Crystal, Symmetry, Method, Result
Sn4IrRhSr2, Amm2, r2SCAN, ε_2^inter(0.5 eV) 37; ε_2^inter(0.75 eV) 24; ε_2^inter(1 eV) 25; ε_2^inter(1.25 eV) 19; ε_2^inter(1.5 eV) 14; ε_2^inter(2 eV) 11
Cu10Ge3, P6_3/m, r2SCAN, volume-normalized absorption cross section of a small nanosphere in water (400–700 nm) 16 μm²/μm³; volume-normalized absorption cross section of a small nanosphere in water (700–1350 nm) 4.3 μm²/μm³
PtCaBr5, C2/c, r2SCAN+rVV10, V/N 29.1 Å³ per atom
IrTa4C2, Cmcm, r2SCAN, intensity reflection coefficient at 450 nm 48 %; intensity reflection coefficient at 550 nm 53 %; intensity reflection coefficient at 633 nm 54 %; intensity reflection coefficient at 650 nm 55 %
BiPd2Sr2, C2/c, r2SCAN+rVV10, Sr 4d partial density of states at the Fermi level per eV per Sr atom 0.32; Pd 4d partial density of states at the Fermi level per eV per Pd atom 0.26; Bi 6s partial density of states at the Fermi level per eV per Bi atom 0.019; Bi 6p partial density of states at the Fermi level per eV per Bi atom 0.63
SnGa4Zn, P6/mmm, r2SCAN, E_f 0.21 eV atom⁻¹
Cu3CaS3, R-3, r2SCAN, ε_2^inter(0.5 eV) 20; ε_2^inter(0.75 eV) 6.5; ε_2^inter(1 eV) 2.5; ε_2^inter(1.25 eV) 0.34; ε_2^inter(1.5 eV) 0.15; ε_2^inter(2 eV) 1.1
InAgF4, P2_1/c, r2SCAN, Ag 4d PDOS per atom integrated over occupied states 9.9; normalized first moment of the occupied Ag 4d projected density of states about the VBM -1.12 eV; In 5s PDOS per atom integrated over occupied states 0.4; normalized first moment of the occupied In 5s projected density of states about the VBM -7.16 eV; In 5p PDOS per atom integrated over occupied states 0.5; normalized first moment of the occupied In 5p projected density of states about the VBM -5.51 eV